Calculated properties

We ran SG4 on Cu3Au-type Ir$_{3}$V and found that its density of states within about 0.4 eV of the Fermi level is 0.671 states/eV per atom.

We ran r²SCAN on Al$_{3}$Pd$_{4}$ (space group Immm) and found that its density of states within about 0.4 eV of the Fermi level is 0.352 states/eV per atom and its highest zone-centre vibration of the computed cell is 344.5 cm⁻¹.

When Nb3Ir (space group Pm-3n) is calculated with SCAN, the density of states within about 0.4 eV of the Fermi level is 0.665 states/eV per atom.

When Mo$_{2}$Ti$_{3}$Ge$_{3}$C$_{8}$ (space group P3m1) is calculated with LDA, the density of states within about 0.4 eV of the Fermi level is 0.348 states/eV per atom.

When Pd$_{3}$Cu$_{3}$V$_{2}$ (space group C222) is calculated with GGA-PBEsol (remark: not the ground state), the density of states within about 0.4 eV of the Fermi level is 0.904 states/eV per atom, the spin polarisation near the Fermi level is 35.56 %, the shear modulus (Hill average) is 78.58 GPa, the Young's modulus (Hill average) is 208.0 GPa, the highest zone-centre vibration of the computed cell is 275.8 cm⁻¹ and the largest spin moment on one atom is 0.808 μB.

When CuLi$_{3}$Ni$_{8}$ (space group P-3m1) is calculated with r²SCAN, the density of states within about 0.4 eV of the Fermi level is 0.870 states/eV per atom, the spin polarisation near the Fermi level is -65.44 %, the highest zone-centre vibration of the computed cell is 564.2 cm⁻¹, the largest spin moment on one atom is 0.670 μB and the energy of mixing from Ni2Cu and Ni2Li in the P-3m1 structure is -21.61 meV/atom.

When Cu$_{3}$PdHg$_{2}$ (space group P-3m1) is calculated with HSE, the density of states within about 0.4 eV of the Fermi level is 0.258 states/eV per atom, the highest zone-centre vibration of the computed cell is 168.1 cm⁻¹ and the energy of mixing from PdCu and HgCu in the Pm-3m structure is -45.68 meV/atom.

We ran GGA-PBEsol on MgTi$_{2}$CSn (space group P4/mmm) and found that its density of states within about 0.4 eV of the Fermi level is 0.724 states/eV per atom and its highest zone-centre vibration of the computed cell is 642.6 cm⁻¹.

We ran LDA on SnSr$_{2}$SiGe (space group Pm) and found that its density of states within about 0.4 eV of the Fermi level is 0.392 states/eV per atom.

We ran LDA on Ni$_{2}$Nb (space group Cmcm) and found that its density of states within about 0.4 eV of the Fermi level is 0.676 states/eV per atom.

We ran rev-vdW-DF2 on Pd$_{5}$NiHf$_{3}$Mg$_{3}$ (space group Cmm2) (at 16 gigapascals) and found that its density of states within about 0.4 eV of the Fermi level is 0.632 states/eV per atom.

When Rh$_{6}$AsP$_{3}$ (space group Fmm2) is calculated with GGA-PBEsol, the density of states within about 0.4 eV of the Fermi level is 0.557 states/eV per atom and the highest zone-centre vibration of the computed cell is 417.1 cm⁻¹.

We ran r2SCAN+SOC on beta-brass (CuZn) and found that its density of states within about 0.4 eV of the Fermi level is 0.229 states/eV per atom.

When InScSe$_{2}$ (space group Cm) is calculated with optB86b-vdW, the density of states within about 0.4 eV of the Fermi level is 0.149 states/eV per atom.

When Zn$_{6}$Pd$_{3}$Ti$_{2}$Zr (space group Imm2) is calculated with r2SCAN+rVV10, the density of states within about 0.4 eV of the Fermi level is 0.438 states/eV per atom.

When W$_{2}$VN$_{3}$ (space group P-62c) is calculated with revTPSS, the density of states within about 0.4 eV of the Fermi level is 0.528 states/eV per atom.

We ran WC on Si3C (space group P3m1) (at 12 GPa) and found that its density of states within about 0.4 eV of the Fermi level is 0.317 states/eV per atom.

When CuGe$_{2}$As$_{3}$ (space group Cc) (at the lattice parameters of CuSn$_{2}$As$_{3}$) is calculated with GGA-PBEsol, the density of states within about 0.4 eV of the Fermi level is 0.182 states/eV per atom.

We ran HSE on Mo$_{2}$SrSi$_{2}$C (space group P4/mmm) and found that its density of states within about 0.4 eV of the Fermi level is 0.275 states/eV per atom.

We ran HSE on Ti3V3Al2C4 (space group P-3m1) and found that its density of states within about 0.4 eV of the Fermi level is 0.286 states/eV per atom.

We ran PBEsol+SOC on Zr6Ga2FeN3 (space group C2/m) and found that its density of states within about 0.4 eV of the Fermi level is 0.506 states/eV per atom, its largest spin moment on one atom is 2.406 μB and its largest orbital moment on one atom, in size is 0.083 μB.

When CrNb$_{5}$ (space group Cmmm) is calculated with HSE, the density of states within about 0.4 eV of the Fermi level is 0.956 states/eV per atom and the highest zone-centre vibration of the computed cell is 258.7 cm⁻¹.

We ran HSE on SnWTa$_{2}$S$_{8}$ (space group P3m1) and found that its density of states within about 0.4 eV of the Fermi level is 0.299 states/eV per atom.

When Bi$_{2}$PbCd (space group I-42d) is calculated with SCAN, the density of states within about 0.4 eV of the Fermi level is 0.279 states/eV per atom.